Simulation summary

Q: What does DFT-r2SCAN give for a neutral boron vacancy (next to 1 As and 3 Sb) in B<sub>2</sub>SbAs (R3m) (cell size N<sub>atoms</sub> = 32) (remark: doubtful)?
A: The net spin moment of the cell is 0.259 μB and the largest spin moment on one atom is 0.059 μB.